PET-OMat-S (machine-learned potential) run on Hf3CoGe2 (Pnma) finished: frequency of the lowest Γ-point optical mode (negative values denote imaginary frequencies) = 40.34 cm⁻¹
r2SCAN run on CrCo5As (#123), Rh_Co defect (12-fold site), 1 in 20 (remark: doubtful) finished: electronic DOS in a window of about ±0.4 eV centered on the Fermi energy = 0.936 states/eV per atom, spin polarization P close to the Fermi level = -75.13 %, net spin magnetic moment per cell = 7.876 μB, maximum local spin moment = 2.655 μB